[r2SCAN+rVV10] monoclinic CsKSiSe₃ in C2/m, monoclinic: nearest neighbours (Si–Se) = 2.21 Å, nearest neighbours (K–Se) = 3.25 Å, nearest neighbours (Cs–Se) = 3.55 Å
[r²SCAN] Ti3Au4In in P4/mmm: nearest neighbours (Ti–Au) = 2.83 Å, nearest neighbours (Au–In) = 2.92 Å
[r²SCAN] monoclinic Zr₂Ni₂Zn₃ in C2/m, monoclinic: nearest neighbours (Ni–Ni) = 2.38 Å, nearest neighbours (Ni–Zn) = 2.41 Å, nearest neighbours (Zr–Ni) = 2.57 Å
[r²SCAN] orthorhombic YCuAu in Cmcm, orthorhombic: nearest neighbours (Cu–Cu) = 2.36 Å, nearest neighbours (Cu–Au) = 2.66 Å, nearest neighbours (Y–Cu) = 2.94 Å